Crystal & System & Theory & Remark & Result \\
\hline
formation of adsorbed molybdenum and bromine atoms from adsorbed MoBr on silicon-terminated hexagonal MoSi$_2$(10$\bar{1}$1) & - & RPBE//rev-vdW-DF2 & no saddle, and the path may rise further; the top lies below the separated reactants or products & energy of the proposed path's top above the adsorbed reactant 0.95 eV \\
reaction Al(CH3)3* → Al(CH3)2* + CH3* on Al-terminated γ-TiAl(110) precovered with 3.7 CH3CH(CH3)O per nm² & slab area 1.37 × 10⁻¹⁴ cm² per cell & r2SCAN+rVV10//rev-vdW-DF2 & the same calculation in rev-vdW-DF2 missed its lab check on clean surfaces' barriers; an adsorbed state may be short-lived; it may split as it lands; the layer rearranges into a higher form than its reference, and a lower one may exist; the search may have missed a lower arrangement of the layer; the barrier may be far too high, as the top wasn't joined to the reactant; no saddle, as the path falls straight to the products; the slab's lower magnetic state isn't used & energy of the proposed path's top above the adsorbed reactant 0.36 eV \\
bond scission in Al(CH$_3$)$_2$Cl* giving Al(CH$_3$)Cl* and CH$_3$* on the Al-terminated (100) facet of RuAl bearing 14.9 Al adatoms per nm² & slab area 1.07 × 10⁻¹⁴ cm² per cell & rev-vdW-DF2 & this method missed its lab check on clean surfaces' barriers; the barrier may be too high, as the path starts above the reactants' lowest state; the layer is metastable; no saddle was found on the path & energy of the proposed path's top above the adsorbed reactant 0.31 eV; energy of the proposed path's top relative to the gas-phase reactant -0.89 eV; energy of the proposed path's top less that on the clean surface, both relative to the gas 0.01 eV \\
dissociation of adsorbed Mo(NH$_3$)P into adsorbed Mo(NH$_3$) and P on Mo/N-terminated β-Mo$_2$N(001) & - & RPBE//rev-vdW-DF2 & an earlier saddle may be higher; no saddle was found on the path & energy of the proposed path's top above the adsorbed reactant 0.47 eV \\
loss of one O atom from adsorbed RuOF4 to the Ru(0001) surface, leaving RuF4* and O*, at a silicon precoverage of 11.8 atoms per nm² & simulation cell of 1.02 nm² in the surface plane & RPBE//rev-vdW-DF2 & the surface itself rearranges; an adsorbed state may be short-lived; it may split as it lands; the layer has a lower arrangement that the search missed; no saddle was found on the path; further bonds break past the saddle & energy of the proposed path's top above the adsorbed reactant 0.00 eV \\
CF$_2$C(O)CC(CF)O* → CC(O)CC(CF$_2$)O* + F* step on a η2-CuAl(001) slab with Al/Cu termination, Miller indices referred to axes b < c < a & - & RPBE//rev-vdW-DF2 & no saddle, as the path falls straight to the products & energy of the proposed path's top above the adsorbed reactant 0.37 eV \\
BHI$_2$* dissociation to BHI* + I* at the (110) surface of molybdenum & - & RPBE//rev-vdW-DF2 & no saddle, as the path falls straight to the products; further bonds break past the saddle & energy of the proposed path's top above the adsorbed reactant 0.11 eV; energy of the proposed path's top relative to the gas-phase reactant -0.22 eV \\
reaction Al(iPr-amd)(C$_2$H$_5$)$_2$* → Al(C$_2$H$_5$)$_2$* + iPr-amd* on Al-terminated Ni$_2$Al$_3$(10$\bar{1}$1) & iPr-amd: N,N'-diisopropylacetamidinate & optB88-vdW//rev-vdW-DF2 & the same calculation in rev-vdW-DF2 missed its lab check; no saddle was found on the path & energy of the proposed path's top above the adsorbed reactant 0.77 eV; energy of the proposed path's top relative to the gas-phase reactant -1.16 eV \\
Si$_2$H$_6$* → 2 SiH$_3$* reaction on silicon-terminated NiSi$_2$(111) carrying a 5.2 nm⁻² CH$_2$CHCH$_2$ precoverage & slab area 1.15 × 10⁻¹⁴ cm² per cell & rev-vdW-DF2 & this method missed its lab check on clean surfaces' barriers; the surface itself rearranges; the layer rearranges into a lower form than its reference; the layer has a lower arrangement that the search missed; counts from the reactant's rearranged layer; the search may have missed a lower arrangement of the layer; no saddle, and the path may rise further & energy of the proposed path's top above the adsorbed reactant 2.92 eV \\
reaction Al(N(CH3)2)2(CH3)* → Al(N(CH3)2)2* + CH3* on Al-terminated D023-ZrAl3(110) & - & optB88-vdW//rev-vdW-DF2 & the same calculation in rev-vdW-DF2 missed its lab check; no saddle was found on the path & energy of the proposed path's top above the adsorbed reactant 0.58 eV; energy of the proposed path's top relative to the gas-phase reactant -2.25 eV \\
Al(CH$_3$)$_2$* → Al(CH$_3$)* + CH$_3$* over RhAl(110) terminated by Al and Rh, C precoverage 8.9 nm⁻² & slab area 1.01 × 10⁻¹⁴ cm² per cell & r2SCAN+rVV10//rev-vdW-DF2 & the same calculation in rev-vdW-DF2 missed its lab check on clean surfaces' barriers; the surface itself rearranges; the layer rearranges into a lower form than its reference; the layer has a lower arrangement that the search missed; counts from the reactant's rearranged layer; the top may be too high, as its layer is in a higher form than the reactant's; may include a further rebuilding of the surface; the layer is metastable; no saddle, and the path may rise further & energy of the proposed path's top above the adsorbed reactant 0.48 eV; energy of the proposed path's top above the separately adsorbed products 0.91 eV \\
the reaction SiHF2* → SiF2* + H* on Rh(100) & - & RPBE//rev-vdW-DF2 & no saddle was found on the path & energy of the proposed path's top above the adsorbed reactant 0.00 eV \\
the reaction Co(CO)4* → Co(CO)3* + CO* on Al/Co-terminated CoAl(110) precovered with 4.4 CO per nm² & 0.91 nm² cell & r2SCAN+rVV10//rev-vdW-DF2 & the same calculation in rev-vdW-DF2 missed its lab check on clean surfaces' barriers; an adsorbed state may be short-lived; it may split as it lands; no saddle, as the path falls straight to the products; the slab's lower magnetic state isn't used & energy of the proposed path's top above the adsorbed reactant 0.23 eV \\
reaction Ir(C2H4)2(Cp)* → Ir(C2H4)(Cp)* + C2H4* on Ir(111) precovered with 1.2 (Cp) per nm² & slab area 1.61 × 10⁻¹⁴ cm² per cell & r2SCAN+rVV10//rev-vdW-DF2 & the same calculation in rev-vdW-DF2 missed its lab check on clean surfaces' barriers; no saddle was found on the path & energy of the proposed path's top above the adsorbed reactant 1.58 eV; energy of the proposed path's top relative to the gas-phase reactant 0.51 eV \\
dissociation of adsorbed O$_2$ into 2 adsorbed O atoms on Hf/N-terminated HfN(100) & - & r2SCAN+rVV10//rev-vdW-DF2 & the same calculation in rev-vdW-DF2 missed its lab check; no saddle was found on the path & energy of the proposed path's top above the adsorbed reactant 0.00 eV; energy of the proposed path's top relative to the gas-phase reactant -4.48 eV \\
the reaction SiH3CH3* → CH3* + SiH3* on Co/Si-terminated CoSi(100) precovered with 2.6 acac per nm² & 1.56 nm² cell, acac: acetylacetonate & RPBE//rev-vdW-DF2 & no saddle, and the path may rise further; the reactant is unbound in this method, so this means little & energy of the proposed path's top above the adsorbed reactant 1.50 eV \\